{"compound": "F13RbSb4", "space_group": "I-4, No. 82", "method": "DFT-r2SCAN", "calculated E_gap [eV]": 5.18}
{"compound": "AgBe3AlS5", "space_group": "P31m", "method": "DFT-HSE06", "calculated E_gap [eV]": 3.26}